zinc blende zirconium monocarbide by PET-OMat-S (machine-learned potential) -> ΔH<sub>f</sub> -0.30 eV atom⁻¹ [measured: ZrC (B1, Fm-3m): formation enthalpy = -196.6 kJ/mol, or -1.019 eV/atom (298 K)]
Sn<sub>3</sub>Ge<sub>2</sub> (space group R-3m) by MACE-MPA-0 (machine-learned potential) (remark: doubtful: it includes the strain energy of another functional's geometry) -> ΔH<sub>f</sub> 0.20 eV atom⁻¹
MgIn<sub>3</sub> (space group I4/mmm) by SevenNet-l3i5 (machine-learned potential) -> ΔH<sub>f</sub> -0.03 eV atom⁻¹
TiAlN2 (space group P-4m2) by PBEsol -> ΔH<sub>f</sub> -1.32 eV atom⁻¹
tantalum(IV) oxide (space group Pa-3) by r2SCAN -> ΔH<sub>f</sub> -2.57 eV atom⁻¹
YSc<sub>2</sub>AlN<sub>4</sub> (space group I-4m2) by PET-MAD-S 1.6 (machine-learned potential) -> ΔH<sub>f</sub> -1.77 eV atom⁻¹
InScN<sub>2</sub> (space group P3m1) by SevenNet-l3i5 (machine-learned potential) -> ΔH<sub>f</sub> -0.82 eV atom⁻¹
NbTaTe<sub>4</sub> (space group P-6m2) by rev-vdW-DF2 -> ΔH<sub>f</sub> -0.37 eV atom⁻¹
NaCuH2O2 (space group C2) by PBE -> ΔH<sub>f</sub> -0.95 eV atom⁻¹
MgPtTiO<sub>4</sub> (space group Imma) by rSCAN (remark: doubtful: it includes the strain energy of another functional's geometry) -> ΔH<sub>f</sub> -2.24 eV atom⁻¹
Hf<sub>3</sub>Ti<sub>2</sub>Se<sub>6</sub>Te<sub>4</sub> (space group P3m1) by LDA (remark: doubtful: it includes the strain energy of another functional's geometry) -> ΔH<sub>f</sub> -1.07 eV atom⁻¹
SrBiFeMnO<sub>6</sub> (space group R3) by PBE -> ΔH<sub>f</sub> -1.71 eV atom⁻¹
InAgO (space group Cmme) by PBEsol -> ΔH<sub>f</sub> -0.32 eV atom⁻¹
InBPAs (space group P-4m2) by PET-MAD-S 1.6 (machine-learned potential) -> ΔH<sub>f</sub> 0.00 eV atom⁻¹
cadmium germanium diarsenide (space group Aem2) by PBEsol -> ΔH<sub>f</sub> -0.02 eV atom⁻¹ [measured: CdGeAs2 (I-42d): formation enthalpy = -64.8 kJ/mol]
NbMoS<sub>3</sub> (space group P2<sub>1</sub>/m) by PET-MAD-S 1.6 (machine-learned potential) -> ΔH<sub>f</sub> -1.08 eV atom⁻¹
Rb<sub>3</sub>SbSe<sub>4</sub> (space group I-42m) by PBE -> ΔH<sub>f</sub> -0.78 eV atom⁻¹
Mg2Si (space group Fm-3m) by r2SCAN+SOC -> ΔH<sub>f</sub> -0.20 eV atom⁻¹ [measured: formation enthalpy = -63.59 kJ/mol (cubic)]
CrNbVN<sub>3</sub> (space group P-62m) by PET-OMat-S (machine-learned potential) -> ΔH<sub>f</sub> -0.85 eV atom⁻¹
CoMnP (space group P-62m) by PBEsol -> ΔH<sub>f</sub> -0.69 eV atom⁻¹
Ti<sub>2</sub>Si<sub>3</sub>C<sub>5</sub> (space group R3m) by LDA (remark: doubtful: it includes the strain energy of another functional's geometry) -> ΔH<sub>f</sub> -0.11 eV atom⁻¹
zirconium silicon telluride (space group P4/nmm) by r2SCAN+rVV10 (remark: doubtful: it includes the strain energy of another functional's geometry) -> ΔH<sub>f</sub> -0.91 eV atom⁻¹
Zr<sub>3</sub>HfO<sub>8</sub> (space group R-3m) by PBE (remark: doubtful: it includes the strain energy of another functional's geometry) -> ΔH<sub>f</sub> -3.42 eV atom⁻¹
Hf3RuN2 (space group Cc) by PET-OMat-S (machine-learned potential) -> ΔH<sub>f</sub> -1.00 eV atom⁻¹